missing oxygen atom near the interface of o-Hf0.5Zr0.5O2(100) on a-SiO2, 4.5 Å into orthorhombic Hf0.5Zr0.5O2 from interface 1, site bonded to 2 Hf + 1 Zr
functional: DFT-HSE06
remark: one site in one model; shallow levels aren't counted
stable charge state with the Fermi level at the VBM of orthorhombic Hf0.5Zr0.5O2: 2 e
most stable charge state for EF at the conduction band minimum of orthorhombic Hf0.5Zr0.5O2: 0.00 e